| Compound | Symmetry | System | Theory | Remark | Energy difference ΔE with respect to the P3 ordered configuration [meV/atom] |
|---|---|---|---|---|---|
| ordered Ge0.25Si0.75O2 | P312 | P312 order with 38% unlike pairs | PBE0 | doubtful: it includes the strain energy of another functional's geometry | -0.500 |